Within DFT-r2SCAN, Cu at the Σ9 (221)[1-10] symmetric tilt grain boundary in fcc Al (1.04 at/nm² of solute) (remark: this method missed its lab check) is found to have a segregation energy at the most stable site, relative to the most stable site in bulk Al (negative = bound) of -0.36 eV.